DFT results

| Compound | Symmetry | System | Method | Electronic density of states near the Fermi level (within about 0.2 eV) [states/eV per atom] |
|---|---|---|---|---|
| HfNbTi3C5 (hafnium niobium titanium carbide) | I4mm, no. 107 | (110) face, 4.4 Å thick layer | HSE | 0.192 |